Si0.5625Ge0.4375/Si heterostructure, (001) orientation, at the in-plane lattice constant of Si0.75Ge0.25 by HSE06 with spin–orbit coupling → conduction band lineup (Si measured from Si0.5625Ge0.4375) -0.307 eV, valence band lineup (Si0.5625Ge0.4375 measured from Si) 0.333 eV, calculated bandgap of Si0.5625Ge0.4375 0.936 eV, calculated bandgap of Si 0.961 eV
orthorhombic Zn2SnO4 (010) [spinel (110)] with a tetragonal Ti5Te4 (110) overlayer by r2SCAN+rVV10 with HSE06 band edges (remark: this method failed a lab check: a barrier's change between two metals on one substrate) → n-SBH -0.0529 eV, p-SBH 2.87 eV